Computed values

Calculations on NiCu3Al3 (Cm) with DFT (PBEsol) yield an average volume per atom of 12 A^3/atom.